Simulation summary

- aqueous SiH2(GeH3)-GeH3 + HF2⁻ reaction (Si–Ge cleavage, SiGe cluster model), 6 additional explicit water molecules, 1 M etchant, associative mechanism: ωB97M-V/SMD//B3LYP-D4 (remark: this method missed its lab check) product complex (PC) electronic energy relative to infinitely separated reactants -92.9 kJ/mol
- aqueous reaction Al(OH)2(H2O)-OSi(OH)3 + HF (Al–O cleavage, Al silicate cluster model), 3 additional explicit water molecules, 1 M etchant, pathway in which the metal first binds the incoming group: ωB97M-V/SMD//B3LYP-D4 (remark: this method missed its lab check; includes the metal's uptake of water; the metal may hold too few waters; forms with a further bridge, which can be much lower, were left out) product complex (PC) electronic energy relative to infinitely separated reactants -107.9 kJ/mol
- the aqueous cleavage of the Si-H bond of Si(OH)3-H by water (helped by NH3), 3 further explicit waters, etchant at 1 mol/L, associative path: ωB97M-V/SMD//B3LYP-D4 (remark: this method missed its lab check) product complex (PC) electronic energy relative to infinitely separated reactants -108.6 kJ/mol
- aqueous Ti(OH)3-OTi(OH)3 + HF2⁻ reaction (Ti–O cleavage, TiO2 cluster model), 4 additional explicit water molecules, 1 M etchant, pathway in which the metal first binds the incoming group: ωB97M-V/SMD//B3LYP-D4 (remark: this method missed its lab check; includes the metal's uptake of water; the metal may hold too few waters; forms with a further bridge, which can be much lower, were left out) product complex (PC) electronic energy relative to infinitely separated reactants -117.3 kJ/mol
- HF-mediated Si–N bond cleavage in the Si(NH2)2(OH)-NHSiH3 cluster model of SiN_x in water, cluster-continuum, 1 added explicit waters, etchant at 1 M, addition–elimination via an adduct: ωB97M-V/SMD//B3LYP-D4 (remark: this method missed its lab check) product complex (PC) electronic energy relative to infinitely separated reactants -141.1 kJ/mol
- Si–N bond cleavage in SiF3-N(CH3)2 (a cluster model of SiCN) by HF together with H3O⁺ in aqueous solution, 3 extra explicit H2O, [preassociated etchant] = 1 M, associative mechanism: ωB97M-V/SMD//B3LYP-D4 (remark: this method missed its lab check) product complex (PC) electronic energy relative to infinitely separated reactants -203.5 kJ/mol
- aqueous cleavage of the Si-H bond of Si-H on the dimer of a nine-atom cage cut from Si(100) and capped with H (a cluster model of silicon) by HF with H3O⁺, direct mechanism with no adduct intermediate, 3 additional explicit waters, preformed etchant complex at 1 mol/L: ωB97M-V/SMD//B3LYP-D4 (remark: this method missed its lab check; a structure keeps a stray imaginary mode) product complex (PC) electronic energy relative to infinitely separated reactants -65.9 kJ/mol
- aqueous cleavage of the Si-Si bond of SiH(OH)-Si on an edge of a ten-atom silicon cage capped with H, as on a (100) face (a cluster model of silicon), by HF2⁻ with NH4⁺, 3 extra explicit H2O, [preassociated etchant] = 1 M, associative mechanism: ωB97M-V/SMD//B3LYP-D4 (remark: this method missed its lab check) product complex (PC) electronic energy relative to infinitely separated reactants -120.6 kJ/mol